Computed values

When a Ga atom (bonded to 4 O; 3.91 Å from the defect) at interstitial H (charge -1; as a hydroxyl; nearest metals Ga at 2.4 Å, Ga at 2.5 Å, Ga at 2.5 Å, Ga at 2.7 Å and Ga at 2.8 Å) in amorphous indium gallium oxide with an atomic In:Ga ratio of 1:5 is calculated with HSE06 on r2SCAN geometries (remark: such values missed their lab check; a learned potential made the glass; metals trap two of the electrons, and in HSE06 such forms are almost never as stable as charge +1), the NQCC C_Q for Ga-71 is 28.1 MHz.